ωB97M-V//ωB97X-D3(BJ) run on SiFI + I⁻ channel of DEA to gaseous SiFI2 (remark: not checked against measurements) finished: reaction threshold energy from thermochemistry at 0 K = -1.73 eV
r2SCAN-D4//ωB97X-D3(BJ) run on the gas-phase dissociative electron attachment e⁻ + Si2H3 → SiH2 + SiH⁻, parent molecule: disilenyl radical (remark: not checked against measurements) finished: reaction threshold energy from thermochemistry at 0 K = 1.33 eV